Relaxed structures from a DFT study of Ge on Al's site at the Sb core of the 30° Shockley partial in AlSb (F-43m)

They can include metastable forms and reference structures, such as a clean host or a free molecule. Learned potentials proposed many of the starting structures, and made any amorphous part.

The defect in the dipole's cell (Al287GeSb288, charge -1), relaxed in r2SCAN:
576
Lattice="23.3494 -21.4254 1.0394 22.1577 21.4254 -0.9375 0 0 17.4789" pbc="T T T"
Sb 13.612 10.242 -0.399
Al 16.154 11.127 -0.262
Al 31.302 11.178 -0.327
Sb 18.728 6.681 -0.212
Sb 26.317 6.678 -0.179
Al 21.259 7.565 -0.175
Al 28.831 7.573 -0.237
Sb 21.235 10.24 -0.19
Sb 28.799 10.247 -0.24
Al 23.761 11.132 -0.184
Sb 16.183 13.809 -0.233
Al 18.723 14.696 -0.154
Al 26.294 14.706 -0.177
Al 18.799 4.007 -0.14
Al 26.39 4.005 -0.12
Sb 23.771 13.807 -0.144
Sb 18.79 17.372 -0.061
Sb 26.339 17.38 -0.094
Al 24.013 0.438 0.033
Al 21.329 18.28 -0.033
Sb 13.914 -0.468 0.121
Al 16.435 0.461 0.068
Al 14.073 -3.149 0.305
Al 29.271 -3.119 0.251
Sb 31.913 -7.566 0.421
Sb 34.464 -3.912 0.415
Al 11.626 -6.658 0.506
Al 34.444 -6.617 0.523
Sb 11.564 -3.976 0.498
Sb 9.13 -7.588 0.648
Al 6.706 -3.145 0.772
Al 37.024 -3.067 0.911
Sb 6.911 -0.467 0.91
Al 4.412 0.455 1.023
Sb 44.875 -0.465 1.179
Al 42.384 0.448 1.24
Sb 4.629 3.13 1.316
Sb 37.19 -0.407 1.369
Al 7.189 4.01 1.384
Sb 7.242 6.691 1.49
Al 37.578 4.08 1.617
Sb 37.621 6.742 1.655
Al 9.793 7.539 1.696
Sb 35.07 3.261 1.809
Al 32.587 7.632 1.803
Sb 32.567 10.293 1.83
Al 12.344 11.168 1.76
Sb 12.427 3.042 1.858
Sb 14.898 6.659 1.871
Sb 30.096 6.686 1.938
Sb 17.427 10.237 1.935
Al 14.976 3.973 1.964
Al 30.16 4.009 2.003
Sb 22.531 6.676 2.016
Al 17.439 7.555 1.959
Al 25.052 7.565 2.007
Sb 25.02 10.238 1.997
Al 19.962 11.127 1.992
Al 27.539 11.132 1.956
Sb 19.982 13.805 2.032
Sb 27.535 13.803 1.997
Al 22.513 14.702 2.049
Sb 32.74 -0.454 2.117
Sb 20.081 3.116 2.065
Sb 27.656 3.11 2.068
Al 22.603 4.002 2.079
Sb 22.572 17.378 2.141
Al 25.103 18.289 2.114
Sb 17.737 -0.455 2.237
Sb 25.306 -0.459 2.216
Al 20.242 0.447 2.213
Al 27.816 0.437 2.179
Ge 12.624 0.38 2.338
Sb 20.398 -18.297 2.397
Al 22.92 -17.393 2.362
Sb 22.992 -14.716 2.443
Al 22.992 -6.689 2.447
Sb 22.932 -4.016 2.371
Al 17.865 -3.128 2.387
Al 25.453 -3.13 2.378
Al 17.973 -13.803 2.505
Al 25.521 -13.824 2.455
Sb 17.978 -11.132 2.53
Sb 25.547 -11.147 2.483
Al 28.081 -10.265 2.531
Al 20.495 -10.249 2.483
Sb 20.473 -7.576 2.462
Sb 28.074 -7.586 2.499
Al 15.412 -6.701 2.536
Sb 15.362 -4.029 2.473
Sb 30.565 -4.014 2.478
Al 33.09 -3.078 2.531
Al 12.926 -10.25 2.648
Al 30.607 -6.693 2.58
Al 35.052 0.721 2.617
Sb 33.168 -11.187 2.688
Sb 12.898 -7.58 2.661
Sb 35.716 -7.559 2.741
Al 10.397 -3.138 2.784
Al 7.888 -6.721 2.862
Sb 7.902 -4.059 2.944
Al 38.265 -6.703 2.981
Sb 38.323 -4.023 3.072
Al 8.133 0.46 3.129
Al 40.887 -3.146 3.172
Sb 3.127 -0.452 3.198
Al 0.621 0.452 3.279
Sb 41.141 -0.476 3.405
Al 38.647 0.397 3.508
Sb 10.498 -0.592 3.571
Sb 8.452 3.107 3.585
Sb 38.801 3.098 3.75
Sb 11.071 6.601 3.911
Al 36.363 7.627 3.851
Al 11.033 3.89 3.97
Al 33.868 4.186 4.004
Sb 33.828 6.825 3.994
Al 13.602 7.543 4.032
Sb 13.611 10.241 3.971
Al 31.308 11.142 4.041
Al 28.833 7.57 4.129
Sb 28.797 10.24 4.129
Al 16.15 11.132 4.109
Sb 16.175 13.817 4.14
Sb 16.277 3.113 4.186
Sb 31.427 3.11 4.174
Al 18.804 4.009 4.234
Al 26.388 3.999 4.247
Sb 18.729 6.681 4.159
Sb 26.32 6.673 4.188
Al 21.26 7.565 4.194
Sb 21.233 10.239 4.179
Al 23.76 11.13 4.186
Sb 23.767 13.806 4.225
Al 18.716 14.699 4.219
Al 26.289 14.703 4.196
Al 31.522 0.413 4.326
Sb 23.877 3.108 4.272
Sb 18.776 17.376 4.319
Sb 26.33 17.379 4.282
Al 21.316 18.283 4.338
Sb 21.529 -0.453 4.4
Sb 29.024 -0.462 4.407
Al 24.036 0.437 4.387
Al 16.517 0.456 4.421
Sb 24.171 -18.293 4.537
Al 26.712 -17.396 4.548
Al 21.657 -3.125 4.542
Sb 14.016 -0.455 4.53
Al 19.144 -17.401 4.598
Sb 26.784 -14.716 4.639
Al 21.733 -13.825 4.635
Sb 24.261 -7.582 4.64
Al 19.205 -6.69 4.644
Sb 19.146 -4.017 4.57
Sb 26.733 -4.026 4.585
Al 29.258 -3.124 4.628
Sb 19.214 -14.72 4.672
Al 29.325 -13.833 4.71
Sb 21.752 -11.147 4.664
Sb 29.36 -11.147 4.73
Al 24.277 -10.258 4.664
Al 16.716 -10.25 4.724
Sb 16.692 -7.581 4.707
Al 26.79 -6.7 4.67
Al 14.09 -3.161 4.657
Sb 14.204 -11.139 4.806
Al 31.901 -10.26 4.848
Sb 31.916 -7.563 4.79
Sb 34.48 -3.91 4.78
Al 11.663 -6.77 4.902
Al 34.45 -6.617 4.89
Sb 11.626 -4.117 4.926
Sb 9.139 -7.622 5.022
Al 6.689 -3.133 5.158
Al 35.107 0.721 5.231
Al 37.062 -3.101 5.259
Sb 6.859 -0.449 5.312
Al 4.367 0.46 5.412
Sb 44.839 -0.459 5.548
Al 42.335 0.447 5.633
Sb 37.417 -0.473 5.716
Sb 4.619 3.132 5.695
Al 7.179 4.008 5.772
Al 37.603 4.083 5.95
Sb 7.24 6.689 5.867
Sb 37.627 6.744 6.012
Sb 35.113 3.237 6.132
Al 9.794 7.534 6.065
Al 12.342 11.168 6.13
Sb 12.39 3.024 6.206
Sb 14.896 6.65 6.24
Al 32.58 7.631 6.21
Sb 32.568 10.286 6.219
Al 14.934 3.962 6.33
Al 30.149 4.009 6.341
Sb 30.089 6.684 6.308
Al 17.435 7.552 6.329
Sb 17.425 10.232 6.302
Al 27.533 11.116 6.326
Sb 20.091 3.115 6.434
Sb 27.646 3.108 6.438
Al 22.609 4.001 6.449
Sb 22.532 6.674 6.384
Al 25.053 7.559 6.373
Sb 25.015 10.231 6.366
Al 19.96 11.121 6.361
Sb 19.979 13.798 6.398
Sb 27.52 13.785 6.367
Al 22.508 14.696 6.418
Sb 32.956 -0.393 6.472
Sb 22.56 17.372 6.507
Al 25.084 18.285 6.485
Sb 17.791 -0.461 6.602
Sb 25.276 -0.464 6.6
Al 20.282 0.447 6.577
Al 27.774 0.435 6.577
Al 22.911 -17.393 6.733
Sb 22.927 -4.018 6.742
Al 25.447 -3.133 6.749
Al 12.607 0.38 6.699
Sb 20.384 -18.297 6.771
Sb 22.987 -14.715 6.814
Al 25.518 -13.822 6.824
Sb 20.47 -7.576 6.832
Al 22.989 -6.691 6.817
Sb 15.387 -4.034 6.831
Sb 30.589 -3.992 6.844
Al 17.887 -3.133 6.753
Al 17.978 -13.802 6.87
Sb 17.979 -11.133 6.9
Sb 25.548 -11.143 6.853
Al 28.083 -10.258 6.906
Al 20.495 -10.248 6.852
Sb 28.082 -7.576 6.871
Al 15.432 -6.711 6.901
Al 30.617 -6.676 6.948
Al 33.12 -3.043 6.888
Al 12.948 -10.32 7.022
Sb 12.95 -7.673 7.033
Sb 33.167 -11.191 7.057
Sb 35.711 -7.558 7.113
Al 7.874 -6.755 7.226
Al 10.393 -3.296 7.18
Sb 7.868 -4.097 7.317
Al 38.257 -6.699 7.361
Sb 38.303 -4.017 7.467
Al 40.862 -3.133 7.55
Sb 3.082 -0.457 7.566
Al 0.598 0.458 7.635
Al 7.989 0.458 7.587
Sb 10.366 -0.685 7.806
Sb 41.048 -0.455 7.809
Al 38.545 0.479 7.958
Sb 8.457 3.095 7.967
Sb 38.779 3.155 8.135
Al 36.371 7.592 8.228
Al 11.053 3.899 8.324
Al 33.865 4.056 8.349
Sb 11.066 6.606 8.286
Sb 13.61 10.241 8.338
Sb 33.853 6.725 8.355
Al 13.601 7.544 8.397
Al 31.298 11.148 8.413
Sb 16.277 3.106 8.54
Sb 31.389 3.132 8.535
Sb 18.731 6.681 8.526
Al 28.828 7.559 8.503
Sb 21.231 10.238 8.55
Sb 28.794 10.23 8.5
Al 16.151 11.126 8.476
Sb 16.179 13.808 8.505
Al 31.602 0.469 8.616
Sb 23.879 3.107 8.646
Al 18.8 4.007 8.597
Al 26.39 4 8.62
Sb 26.314 6.672 8.561
Al 21.26 7.564 8.563
Al 23.757 11.126 8.556
Sb 23.759 13.801 8.596
Al 18.717 14.695 8.584
Al 26.279 14.696 8.566
Sb 29.093 -0.453 8.746
Sb 18.778 17.371 8.677
Sb 26.308 17.369 8.651
Al 21.314 18.279 8.705
Sb 14.092 -0.491 8.807
Sb 21.522 -0.455 8.788
Al 16.552 0.445 8.772
Al 24.023 0.436 8.774
Sb 24.164 -18.29 8.907
Al 26.703 -17.388 8.923
Sb 19.148 -4.021 8.948
Al 21.657 -3.126 8.917
Al 19.141 -17.391 8.975
Sb 19.209 -14.711 9.047
Sb 26.781 -14.711 9.009
Al 21.729 -13.82 9.006
Sb 21.751 -11.141 9.036
Al 24.276 -10.254 9.035
Sb 24.262 -7.577 9.011
Al 19.205 -6.694 9.02
Al 26.792 -6.693 9.04
Sb 26.739 -4.017 8.955
Al 14.134 -3.168 9.026
Al 29.268 -3.12 8.992
Al 29.326 -13.84 9.089
Sb 29.359 -11.153 9.103
Al 16.714 -10.26 9.096
Sb 16.694 -7.588 9.083
Sb 14.209 -11.175 9.196
Al 31.899 -10.263 9.217
Sb 31.912 -7.565 9.16
Al 11.69 -6.868 9.241
Sb 34.464 -3.91 9.155
Al 34.444 -6.616 9.262
Sb 11.708 -4.242 9.252
Sb 9.137 -7.624 9.389
Al 6.659 -3.137 9.526
Al 37.025 -3.065 9.65
Sb 6.715 -0.452 9.733
Al 4.258 0.474 9.799
Sb 44.849 -0.464 9.905
Al 42.365 0.451 9.971
Sb 37.195 -0.404 10.107
Sb 4.606 3.136 10.069
Al 7.187 3.98 10.161
Sb 7.241 6.669 10.245
Al 37.578 4.081 10.362
Sb 37.619 6.743 10.409
Al 9.79 7.535 10.439
Al 32.586 7.62 10.545
Al 12.342 11.167 10.498
Sb 12.441 3.056 10.562
Sb 35.07 3.261 10.551
Sb 14.911 6.675 10.605
Sb 32.57 10.277 10.571
Al 14.964 3.994 10.688
Al 30.159 4.003 10.744
Sb 30.094 6.678 10.679
Al 17.446 7.566 10.697
Al 25.052 7.561 10.746
Sb 17.429 10.243 10.674
Sb 25.017 10.233 10.736
Al 19.963 11.129 10.732
Al 27.536 11.122 10.693
Sb 27.528 13.791 10.731
Sb 10.433 -0.688 10.789
Sb 20.085 3.116 10.802
Sb 27.653 3.107 10.81
Al 22.603 4.002 10.817
Sb 22.531 6.675 10.755
Sb 19.975 13.805 10.771
Al 22.504 14.698 10.79
Sb 32.741 -0.453 10.858
Al 27.811 0.435 10.924
Sb 22.548 17.372 10.881
Al 25.071 18.282 10.856
Sb 17.776 -0.456 10.987
Sb 25.299 -0.459 10.966
Al 12.83 0.421 10.968
Al 20.266 0.447 10.961
Sb 20.389 -18.295 11.137
Al 22.909 -17.388 11.102
Sb 22.928 -4.014 11.117
Al 17.887 -3.128 11.128
Al 25.449 -3.129 11.121
Sb 22.987 -14.712 11.182
Al 17.971 -13.801 11.249
Al 25.516 -13.821 11.196
Sb 25.544 -11.143 11.223
Al 20.492 -10.246 11.227
Sb 20.469 -7.573 11.21
Sb 28.072 -7.585 11.241
Al 22.989 -6.688 11.19
Sb 15.394 -4.04 11.212
Sb 30.564 -4.015 11.219
Sb 17.974 -11.129 11.279
Al 28.079 -10.264 11.276
Al 15.431 -6.712 11.275
Al 30.606 -6.693 11.321
Al 33.09 -3.078 11.271
Sb 33.166 -11.19 11.427
Al 12.949 -10.32 11.402
Sb 12.948 -7.672 11.421
Al 10.423 -3.301 11.39
Al 35.055 0.721 11.357
Sb 35.714 -7.56 11.479
Al 7.881 -6.737 11.592
Al 38.263 -6.703 11.72
Sb 7.89 -4.077 11.668
Sb 38.321 -4.023 11.811
Al 40.884 -3.145 11.913
Al 8.172 0.385 11.875
Sb 3.016 -0.46 11.956
Al 0.542 0.461 12.027
Sb 41.143 -0.476 12.148
Al 38.648 0.396 12.251
Sb 8.509 3.042 12.328
Sb 38.799 3.097 12.495
Al 36.364 7.629 12.613
Al 11.08 3.896 12.684
Al 33.869 4.186 12.747
Sb 11.076 6.604 12.65
Sb 33.828 6.826 12.74
Sb 13.612 10.246 12.709
Al 13.607 7.55 12.764
Al 16.152 11.136 12.848
Al 31.309 11.144 12.777
Sb 16.273 3.114 12.909
Sb 31.427 3.11 12.917
Sb 18.732 6.682 12.896
Sb 26.319 6.673 12.929
Al 21.26 7.565 12.933
Al 28.833 7.57 12.869
Sb 21.234 10.239 12.918
Sb 28.798 10.24 12.868
Al 23.759 11.129 12.925
Sb 16.174 13.82 12.88
Al 26.285 14.701 12.929
Sb 23.874 3.109 13.014
Al 18.798 4.008 12.967
Al 26.386 3.999 12.988
Sb 23.765 13.803 12.963
Al 18.715 14.7 12.961
Sb 26.325 17.374 13.007
Sb 29.024 -0.461 13.15
Al 16.491 0.448 13.14
Al 24.025 0.438 13.14
Al 31.523 0.413 13.068
Sb 18.773 17.376 13.062
Al 21.311 18.282 13.085
Sb 14.015 -0.469 13.222
Sb 21.514 -0.45 13.167
Sb 24.154 -18.289 13.279
Al 19.14 -17.399 13.341
Al 26.696 -17.386 13.296
Sb 19.141 -4.01 13.328
Sb 26.732 -4.023 13.327
Al 21.652 -3.121 13.292
Sb 19.212 -14.719 13.416
Sb 26.778 -14.709 13.381
Al 21.73 -13.823 13.377
Sb 21.75 -11.145 13.407
Al 24.275 -10.257 13.406
Sb 24.26 -7.581 13.382
Al 19.201 -6.683 13.396
Al 26.788 -6.698 13.411
Al 14.11 -3.145 13.379
Al 29.257 -3.124 13.369
Al 29.325 -13.841 13.458
Sb 29.36 -11.154 13.472
Al 16.713 -10.241 13.475
Sb 16.687 -7.57 13.467
Sb 31.917 -7.567 13.531
Sb 34.481 -3.912 13.52
Sb 14.204 -11.137 13.589
Al 31.902 -10.266 13.59
Al 11.669 -6.768 13.59
Al 34.45 -6.619 13.63
Sb 11.652 -4.119 13.591
Sb 9.144 -7.621 13.75
Al 6.678 -3.126 13.884
Al 37.063 -3.102 14.001
Sb 6.781 -0.445 14.027
Al 35.111 0.72 13.973
Al 4.309 0.465 14.117
Sb 44.824 -0.46 14.318
Al 42.325 0.446 14.388
Sb 4.62 3.13 14.424
Sb 37.421 -0.476 14.46
Al 7.203 3.962 14.501
Sb 7.248 6.656 14.601
Al 37.603 4.083 14.697
Sb 37.629 6.743 14.767
Al 9.796 7.522 14.805
Sb 10.281 -0.605 14.947
Sb 12.439 3.059 14.934
Sb 35.113 3.236 14.874
Al 12.342 11.164 14.87
Sb 14.912 6.678 14.974
Sb 30.091 6.692 15.049
Al 32.582 7.644 14.951
Sb 17.433 10.244 15.041
Sb 32.566 10.303 14.961
Al 14.956 3.998 15.056
Al 30.15 4.015 15.082
Sb 22.531 6.674 15.125
Al 17.447 7.567 15.065
Al 25.053 7.562 15.114
Sb 25.019 10.235 15.106
Al 19.967 11.129 15.101
Al 27.537 11.127 15.063
Sb 19.986 13.804 15.139
Sb 27.531 13.797 15.099
Sb 32.959 -0.393 15.212
Sb 20.081 3.117 15.173
Sb 27.647 3.111 15.178
Al 22.603 4 15.189
Al 22.516 14.701 15.158
Sb 22.574 17.376 15.246
Al 25.102 18.286 15.219
Sb 25.276 -0.462 15.345
Al 12.639 0.406 15.348
Al 20.228 0.447 15.336
Al 27.774 0.438 15.318
Sb 17.714 -0.445 15.369
Sb 20.381 -18.298 15.512
Al 22.905 -17.392 15.477
Sb 22.926 -4.016 15.487
Al 17.863 -3.117 15.504
Al 25.445 -3.131 15.492
Sb 22.986 -14.714 15.555
Al 17.978 -13.799 15.614
Al 25.516 -13.82 15.567
Sb 17.978 -11.129 15.646
Sb 25.548 -11.142 15.593
Al 28.083 -10.256 15.642
Al 20.494 -10.247 15.596
Sb 20.469 -7.574 15.578
Sb 28.083 -7.575 15.608
Al 22.989 -6.689 15.56
Sb 15.356 -4.003 15.588
Sb 30.59 -3.992 15.583
Al 33.121 -3.043 15.628
Al 15.409 -6.681 15.653
Al 30.619 -6.677 15.688
Al 10.373 -3.111 15.736
Sb 33.169 -11.2 15.799
Al 12.928 -10.248 15.781
Sb 12.902 -7.58 15.8
Sb 35.711 -7.561 15.853
Al 7.883 -6.728 15.95
Sb 7.9 -4.072 16.024
Al 38.257 -6.7 16.102
Sb 38.304 -4.018 16.209
Al 8.201 0.408 16.203
Al 40.864 -3.136 16.295
Sb 3.114 -0.457 16.32
Al 0.622 0.454 16.39
Sb 41.049 -0.459 16.565
Al 38.546 0.474 16.705
Sb 8.481 3.062 16.703
Sb 38.783 3.148 16.876
Al 11.053 3.883 17.035
Sb 11.077 6.596 17.034
Al 36.363 7.617 16.968
Al 33.866 4.062 17.088
Sb 33.853 6.733 17.095
Al 13.607 7.544 17.135
Sb 16.267 3.12 17.277
Sb 31.391 3.136 17.273
Al 31.605 0.473 17.354
Sb 23.877 3.11 17.385
Sb 21.507 -0.453 17.525
Sb 29.098 -0.451 17.482
Sb 24.172 -18.291 17.642
Al 19.143 -17.393 17.717
Al 26.712 -17.393 17.655
Sb 26.785 -14.715 17.747
Al 21.732 -13.822 17.748
Sb 24.266 -7.578 17.749
Sb 19.135 -4.015 17.689
Sb 26.742 -4.017 17.692
Al 21.648 -3.125 17.658
Sb 19.212 -14.714 17.786
Al 29.329 -13.84 17.811
Sb 29.361 -11.153 17.834
Sb 21.755 -11.144 17.775
Al 24.279 -10.255 17.775
Al 16.708 -10.248 17.837
Sb 16.681 -7.576 17.824
Al 19.196 -6.689 17.76
Al 26.795 -6.693 17.777
Sb 14.195 -11.14 17.938
Al 31.901 -10.263 17.955
